Computed values

crystal; method; result
AlGaN:Si (Al content 75%, Si concentration 10^19 cm⁻³, T_growth = 750 °C, Δμ(N) = −1 eV); VASP (PBEsol, Makov-Payne); "common logarithm of the number of conduction electrons per cubic centimetre 18.23; log10 fixed negative charge concentration (cm⁻³) 17.35; donor supersaturation Δμ 0.392 eV"
AlGaN:Si (Al content 32%, Si concentration 10^17.9 cm⁻³, T_growth = 1050 °C, Δμ(N) = −0.5 eV); our DFT code (r2SCAN, Freysoldt); "common logarithm of the number of conduction electrons per cubic centimetre 17.74; log₁₀ of the total cation-vacancy density in cm⁻³, isolated plus complexed 9.818; donor supersaturation Δμ -0.319 eV"
10^19.1 cm⁻³ Si in AlGaN with 81% Al, grown at 1050 °C and Δμ(N) = −0.1 eV; HSE (32% exact exchange) defect energies with charge neutrality; "common logarithm of the number of conduction electrons per cubic centimetre 15.35; donor supersaturation Δμ 0.403 eV"
AlGaN:Si (Al content 90%, Si concentration 10^19.5 cm⁻³, T_growth = 1200 °C, Δμ(N) = −1.1 eV); VASP (PBEsol, Makov-Payne); "common logarithm of the number of conduction electrons per cubic centimetre 19.05; log10 fixed negative charge concentration (cm⁻³) 18.43; donor supersaturation Δμ 0.231 eV"
AlGaN:Si (Al content 30%, Si concentration 10^19 cm⁻³, T_growth = 750 °C, Δμ(N) = −1 eV); VASP (PBEsol, Makov-Payne); "common logarithm of the number of conduction electrons per cubic centimetre 19.00; log₁₀ of the total cation-vacancy density in cm⁻³, isolated plus complexed 10.42; donor supersaturation Δμ -0.128 eV"
10^19.5 cm⁻³ Si in AlGaN with 88% Al, grown at 1300 °C and Δμ(N) = −1 eV; VASP (PBEsol, Makov-Payne); "common logarithm of the number of conduction electrons per cubic centimetre 19.23; log10 fixed negative charge concentration (cm⁻³) 18.34; donor supersaturation Δμ 0.176 eV"